Simulation summary

| Compound | Space group | Functional | Result |
|---|---|---|---|
| CaAu3Sn2 | C2/m | DFT-r2SCAN | elastic constant (C44) 14.5 GPa; elastic constant (C55) 11.9 GPa; elastic constant (C66) 13.4 GPa; elastic constant (C15) 3.0 GPa; elastic constant (C25) -5.6 GPa; elastic constant (C35) 8.5 GPa |
| LaPd2Zn | R-3m | DFT-r2SCAN | elastic constant (C11) 138 GPa; elastic constant (C12) 73.7 GPa; elastic constant (C13) 64.4 GPa; elastic constant (C33) 116 GPa; elastic constant (C44) 26.1 GPa; elastic constant (C14) 4.6 GPa |
| PdAu | Pm-3m | DFT-r2SCAN | elastic constant (C11) 173 GPa; elastic constant (C12) 162 GPa; elastic constant (C44) 85.9 GPa |
| MgIrP | P21/c | DFT-r2SCAN | elastic constant (C46) 7.9 GPa |
| PdAg4Sn | C2/m | DFT-r2SCAN | elastic constant (C46) 3.9 GPa |
| C8H16Au2N8Ni | C2/m | r2SCAN+rVV10 | elastic constant (C44) 1.7 GPa; elastic constant (C55) 7.7 GPa; elastic constant (C66) 2.6 GPa; elastic constant (C15) 9.0 GPa; elastic constant (C25) -4.8 GPa; elastic constant (C35) -2.4 GPa |
| C12H12CoO6 | P21/c | r2SCAN+rVV10 | elastic constant (C44) 15.4 GPa; elastic constant (C55) 24.0 GPa; elastic constant (C66) 20.9 GPa; elastic constant (C15) -46.6 GPa; elastic constant (C25) -14.2 GPa; elastic constant (C35) -12.4 GPa |
| Li2Sr6Cr2ON8 | P-1 | DFT-r2SCAN | elastic constant (C44) 58.1 GPa; elastic constant (C55) 48.4 GPa; elastic constant (C66) 55.4 GPa; elastic constant (C14) 0.8 GPa; elastic constant (C15) 4.4 GPa; elastic constant (C16) -1.9 GPa |
| C36H36N2Si2 | P-1 | r2SCAN+rVV10 | elastic constant (C44) 8.6 GPa; elastic constant (C55) 4.4 GPa; elastic constant (C66) 6.1 GPa; elastic constant (C14) -0.1 GPa; elastic constant (C15) 1.2 GPa; elastic constant (C16) -1.1 GPa |
| ScInW2O8 | P-3m1 | r2SCAN+U | elastic constant (C11) 95.7 GPa; elastic constant (C12) 46.6 GPa; elastic constant (C13) 18.4 GPa; elastic constant (C33) 38.1 GPa; elastic constant (C44) 14.3 GPa; elastic constant (C14) -1.1 GPa |
| La6Ir2Se3S | C2/m | r2SCAN+rVV10 | elastic constant (C11) 126 GPa; elastic constant (C12) 43.0 GPa; elastic constant (C13) 56.2 GPa; elastic constant (C22) 113 GPa; elastic constant (C23) 55.1 GPa; elastic constant (C33) 99.3 GPa |
| C6H18Cl2N2O2 | P-1 | r2SCAN+rVV10 | elastic constant (C24) 2.3 GPa; elastic constant (C25) 0.7 GPa; elastic constant (C26) 2.1 GPa; elastic constant (C34) 7.1 GPa; elastic constant (C35) -2.6 GPa; elastic constant (C36) -3.1 GPa |
| HfFeCoB2 | I-4m2 | DFT-r2SCAN | elastic constant (C11) 366 GPa; elastic constant (C12) 203 GPa; elastic constant (C13) 106 GPa; elastic constant (C33) 397 GPa; elastic constant (C44) 170 GPa; elastic constant (C66) 184 GPa |
| RbKS | Pnma | r2SCAN+rVV10 | elastic constant (C11) 27.9 GPa; elastic constant (C12) 14.9 GPa; elastic constant (C13) 13.6 GPa; elastic constant (C22) 36.6 GPa; elastic constant (C23) 20.1 GPa; elastic constant (C33) 36.1 GPa |
| NiScON | P4/mmm | DFT-r2SCAN | elastic constant (C11) 391 GPa; elastic constant (C12) 104 GPa; elastic constant (C13) 113 GPa; elastic constant (C33) 457 GPa; elastic constant (C44) 118 GPa; elastic constant (C66) 148 GPa |
| YScMg14 | P4/mmm | DFT-r2SCAN | elastic constant (C11) 64.5 GPa; elastic constant (C12) 29.0 GPa; elastic constant (C13) 33.1 GPa; elastic constant (C33) 54.4 GPa; elastic constant (C44) 45.8 GPa; elastic constant (C66) 33.8 GPa |